Calculated properties

KYMg2Se4 (space group P-3m1), temperature: 300
functional: r²SCAN
c-axis lattice thermal conductivity at 300 K from the Boltzmann transport equation with r2SCAN: 2.51 W/m·K

Sb2Se5 (space group P21)
functional: r2SCAN+rVV10
net magnetic moment μ: 0.00 μB per atom

NbSe5 (0 1 0) (space group Cmcm)
functional: r2SCAN+rVV10
surface energy: 0.15 J m⁻²

TlBiO2 (space group R3m)
functional: HSE06
computed Eg (direct): 0.48 eV